Calculated properties

With DFT (r2SCAN), we obtain for NbVMo₂(110) surface [Fm-3m] (film thickness 6.6 Å) a surface energy γ of 2.89 J m⁻². Calculations on P substituting for S in CuBSSe [I2₁2₁2₁] (1 out of 8) with DFT (PBEsol) (remark: doubtful: the moment doesn't fit the electron count, so bands are partly filled on this k-mesh) yield a total spin moment per cell of 0.868 μB and a largest on-site spin moment of 0.121 μB. Calculations on a neutral vacancy on the Zn sublattice (next to 1 Ca, 4 Ir and 5 Zn) in CaIr₄Zn₈ [I4/mmm] (26-atom cell, μ_i = μ_i(pure element)) with DFT (r2SCAN) yield an E_f of 1.16 eV. With DFT (PBEsol), we obtain for ZrTaIr₂ [P4/mmm] (remark: without LO-TO splitting) a top zone-centre optical mode of 201 cm^-1.